Calculated properties

We ran r2SCAN ΔSCF on an O atom (neighbours In at 2.06 Å (which has 6 O), In at 2.11 Å (6 O), In at 2.13 Å (6 O); 3.42 Å from the defect) at an O vacancy with one H 2.3 Å away (charge -1; as H on metal; the missing O was bonded to 3 In; the metals nearest to the vacant site are In at 1.3 Å, In at 2.0 Å, In at 2.5 Å, In at 3.7 Å and In at 3.8 Å) in amorphous In-Ga oxide (In:Ga = 3:1) (remark: not checked against measurements; a learned potential made the glass; the structure isn't a minimum in HSE06; it may ionize in a larger cell; metals trap two of the electrons, and in HSE06 such forms are almost never as stable as charge +1; without the cell's charged background, about 0.2 eV higher per unit of positive charge) and found that its E$_{B}$(O 1s) − ⟨E$_{B}$(O 1s, defect-free film)⟩ is -0.72 eV.